| Formula | Case | Functional | Result |
|---|---|---|---|
| the second transition state in the aqueous cleavage of the Sn-O bond of Sn(OH)3-OSn(OH)3 (a cluster model of SnO2) by HF2⁻ | 2 further explicit waters, etchant at 1 mol/L, a path on which the metal first binds the new group; at this point: Sn-F forms | ωB97M-V/SMD//B3LYP-D4 | Wiberg bond index (WBI) for the Sn-O bond to the departing group 0.40; intrinsic atomic orbital (IAO) charge on the Sn center 2.01 e; net atomic charge of the leaving O from IAO population analysis -0.86 e; Wiberg index of the developing Sn···F bond 0.06 |
| the fourth transition state in the aqueous cleavage of the Sn-O bond of Sn(OH)3-OSn(OH)3 (a cluster model of SnO2) by HF2⁻ | no further explicit waters, etchant at 1 mol/L, a path on which the metal first binds the new group; at this point: Sn-O breaks | ωB97M-V/SMD//B3LYP-D4 | Wiberg bond index (WBI) for the Sn-O bond to the departing group 0.04; intrinsic atomic orbital (IAO) charge on the Sn center 2.04 e; net atomic charge of the leaving O from IAO population analysis -0.92 e |